Computed values

When Ti₆TaAlC₄ [No. 187] is calculated with mBEEF, the electronic density of states near the Fermi level (within about 0.4 eV) is 0.452 states/eV per atom.

We ran DFT-r2SCAN on a neutral Ge-on-Pd antisite (site 3 of 3) in Sr2Pd4CuGe3 [P-4m2] (30-atom cell) and found that its electronic density of states near the Fermi level (within about 0.4 eV) is 0.466 states/eV per atom.

When Sb substituting for Bi in Sc4BiAs2 [P21/m] (1 in 4) is calculated with DFT-r2SCAN, the electronic density of states near the Fermi level (within about 0.4 eV) is 0.587 states/eV per atom.

We ran DFT-PBEsol on a neutral O vacancy in Ba2SrMgO [P4/mmm] (30-atom cell, from the pure elements) and found that its E_f is 5.66 eV.